Calculated properties

HSE06, on the structure from r2SCAN, of the electrons alone, at long wavelengths predicts that Ca5Si2N6 (C2/c) has a birefringence in HSE06 of 0.037 and a refractive index in HSE06 of 2.127.